DFT results

Within r²SCAN, the Al_Ti substitutional defect at the (131) twin boundary in C54-type TiSi₂ (substituting on the most open Ti site, one solute atom per 0.73 nm², with a the shortest axis and c the longest) (remark: not checked against measurements) is found to have a segregation energy from a substitutional site in bulk TiSi2 (negative if bound) of -0.51 eV.